## near-interfacial V_O in an amorphous SiO2/InGaZnO4 bilayer, both layers amorphous, within non-crystalline SiO2, 0.3 Å from interface no. 1
DFT (r2SCAN) results
remark: one site in one model; one charge is only metastable; a nearby site is lower; a lower state of another sort isn't counted; the same calculation in HSE06 missed its lab check
transition level above valence band of amorphous InGaZnO4 (+2/+1): 1.91 eV
transition level above valence band of amorphous InGaZnO4 (+2/0): 1.69 eV